Calculated properties

Formula, Symmetry, Theory, Remark, Result
Ba2Ni2S, "P63/mmc, no. 194", r2SCAN meta-GGA, -, visible light transmission (VLT) at 200 nm film thickness 0.0 %
KNa2Ni2N2, Cmmm, r²SCAN+rVV10, -, density 3.17 g cm⁻³; cohesive energy E_c 3.39 eV/atom
BaSmO(BO3), "P-6m2, no. 187", r2SCAN meta-GGA, 4f levels left out, computed smallest direct gap 3.96 eV
BaPb, "Cmcm, no. 63", r²SCAN with spin-orbit coupling, -, "E_inv (r2SCAN, negative for inverted bands) -1.60 eV"